First-principles data

vdW-DF-cx gives orthorhombic Rh3AsP in I212121, #24 (remark: doubtful: it includes the strain energy of another functional's geometry) an energy of mixing ΔE_mix (reference states: Rh3P2 and Rh3As2, both in space group P-4m2) of -1.788 meV/atom.